Computed values

Crystal, Case, Functional, Remark, Shortest bond length Ru-Ru [Å], Longest bond length Ru-Ru [Å], Bond length Ru-F (to the adsorbate) [Å]
pristine ruthenium (0001) substrate, "surface Ru atom (bonded to 9 Ru, and to F of the adsorbate; level with the adsorbate-free surface's top heavy atom; one of 3 alike) beside reacted SF4 (split into F3S (on Ru) and F (on Ru)), 0.99 nm⁻² coverage", r2SCAN+rVV10, other products may be lower, 2.58, 2.73, 2.25